Computed values

formula	symmetry	method	4d-projected local density of states at the Fermi level per eV per palladium atom	5s-projected local density of states at the Fermi level per eV per tin atom	5p-projected local density of states at the Fermi level per eV per tin atom	4p-projected local density of states at the Fermi level per eV per selenium atom
monoclinic Sn2Pd8Se	C2/m	DFT-r2SCAN	0.30	0.061	0.42	0.37